1. orthorhombic dicobalt nitride (Co2N) (Pnnm), biaxially strained by +2.4% in the (001) plane, cell otherwise fixed: GGA-PBEsol lowest optical phonon at the zone centre (negative if imaginary) 92.05 cm⁻¹